We ran B1WC on ordered In0.6Ga0.4P0.4Sb0.6 in C2 and found that its calculated energy band gap is 0.81 eV.
We ran r2SCAN0 on Y3Al2InN6 in C2/m (on the lattice of Y3Sc2InN6) and found that its calculated energy band gap is 3.15 eV.
We ran LDA on VMoSi2 in Pmm2 (on the lattice of TiMoSi2) and found that its calculated energy band gap is 0.00 eV.
When Ta4Au in I4/m (+2% biaxial strain in the (110) plane) is calculated with HSE06, the calculated energy band gap is 0.00 eV.
We ran RS-DDH on β-GaN (-2% biaxial strain in the (110) plane) and found that its calculated energy band gap is 3.20 eV. As measured, unstrained GaN (zinc blende, F-43m) has a band gap of 3.28 eV (direct).
When SrFeRhP2 in I-4m2 is calculated with HSE06, the calculated energy band gap is 0.00 eV.
When Ba2ZnH6 in P-3m1 (+2.4% biaxial strain in the (0001) plane) is calculated with HSE06, the calculated energy band gap is 2.37 eV.
When β-GaS in P63/mmc (+1.5% uniaxial strain along [0001]) is calculated with LDA, the calculated energy band gap is 1.58 eV. When unstrained GaS (P63/mmc) is measured, the band gap is 2.5 eV.
When YSc3O8 in Cm (-0.8% biaxial strain in the (010) plane) is calculated with r2SCAN0, the calculated energy band gap is 6.49 eV.
We ran MN12-SX on YZn3P3 in P6_3/mmc and found that its calculated energy band gap is 0.99 eV.
When Pb5SnS5Te in P3m1 (-1% biaxial strain in the (11-20) plane) is calculated with HSE06, the calculated energy band gap is 0.23 eV.
When Pb2SnGeAs4 in I-4 is calculated with HSE06, the calculated energy band gap is 0.28 eV.
We ran PBEsol+SOC on Co9Ni2Ir in P-62m and found that its calculated energy band gap is 0.00 eV.
We ran AM05 on ringwoodite (Mg2SiO4) and found that its calculated energy band gap is 4.70 eV. As measured, Mg2SiO4 (forsterite, olivine, Pnma) has a band gap of 8.8 eV (approximate).
We ran DD-r2SCANH on YHOSe in P21/m and found that its calculated energy band gap is 3.78 eV.
We ran HSE06 on Cs4TlF5 in I4 and found that its calculated energy band gap is 5.89 eV.